DFT results

r²SCAN gives the Rb-Mg-Bi compound RbMgBi (space group P4/nmm) a volume of 36 Å³/atom. LDA gives BiScSe2Te (space group R3m) a volume of 27 Å³/atom.